Simulation summary

Ir4NiSi10 in I4/m by PBEsol → electronic DOS in a window of about ±0.4 eV centered on the Fermi energy 0.294 states/eV per atom
Mn₂Se₄Zn in Fd-3m by PBEsol (remark: doubtful) → electronic DOS in a window of about ±0.4 eV centered on the Fermi energy 0.525 states/eV per atom, spin polarization ratio near the Fermi energy 25.92 %
NbTaW₂ in C2/c by PBE → electronic DOS in a window of about ±0.4 eV centered on the Fermi energy 0.718 states/eV per atom, relative energy vs. the C2/m ordering with 44% heteroatomic pairs -0.725 meV atom⁻¹
HfNbSi2C4 in P3m1, -1.5% uniaxial strain along [0001] by LDA → electronic DOS in a window of about ±0.4 eV centered on the Fermi energy 0.265 states/eV per atom
Al₂FeLa₃O₉ in P4/mmm by WC → electronic DOS in a window of about ±0.4 eV centered on the Fermi energy 0.184 states/eV per atom, spin polarization ratio near the Fermi energy -59.14 %
Au₂CuSn₃ in P6₃/mcm, +2% biaxial strain parallel to (0001) by r2SCAN → electronic DOS in a window of about ±0.4 eV centered on the Fermi energy 0.342 states/eV per atom
Ru3PtNi3Ge4 in P3m1, -2.25% biaxial strain in the (0001) plane by RPBE → electronic DOS in a window of about ±0.4 eV centered on the Fermi energy 0.707 states/eV per atom
Al₃CoTi₂ in Pmm2 by PBEsol → electronic DOS in a window of about ±0.4 eV centered on the Fermi energy 0.798 states/eV per atom, spin polarization ratio near the Fermi energy -0.11 %, largest local magnetic moment (spin contribution) 0.346 μB
P₂Pb₃Pt in P1 by BLYP → electronic DOS in a window of about ±0.4 eV centered on the Fermi energy 0.368 states/eV per atom
ZrVP in Pnma, -1.5% biaxial strain in the (100) plane, other dimensions held by r2SCAN → electronic DOS in a window of about ±0.4 eV centered on the Fermi energy 0.444 states/eV per atom, strain energy 9.733 meV atom⁻¹, average in-plane stress (tensile positive) -6.870 GPa
AuGaTe₂ in P-6m2 by r2SCAN → electronic DOS in a window of about ±0.4 eV centered on the Fermi energy 0.460 states/eV per atom
C₂Os in Pmmn by SCAN → electronic DOS in a window of about ±0.4 eV centered on the Fermi energy 0.258 states/eV per atom
Co₆Ge₅SiTi in P6mm, uniaxial strain ∥ [0001]: +0.75% by PBEsol → electronic DOS in a window of about ±0.4 eV centered on the Fermi energy 0.764 states/eV per atom, spin polarization ratio near the Fermi energy -0.70 %, largest local magnetic moment (spin contribution) 0.211 μB, strain energy 0.725 meV atom⁻¹, applied uniaxial stress (σ > 0 for tension) 2.694 GPa
Co₈Nb₃Ta in R3m, +3% biaxial strain parallel to (0001) by PBEsol → electronic DOS in a window of about ±0.4 eV centered on the Fermi energy 1.575 states/eV per atom, strain energy 33.13 meV atom⁻¹, average in-plane stress (tensile positive) 13.57 GPa
GeSi7C7Sn in P3m1 by PBEsol → electronic DOS in a window of about ±0.4 eV centered on the Fermi energy 0.138 states/eV per atom
spinel-type AlFe₂O₄, applied [001]–[110] shear of +1.2% by PBEsol → electronic DOS in a window of about ±0.4 eV centered on the Fermi energy 0.430 states/eV per atom, largest local magnetic moment (spin contribution) 3.791 μB, strain energy 0.379 meV atom⁻¹, stress in shear 0.886 GPa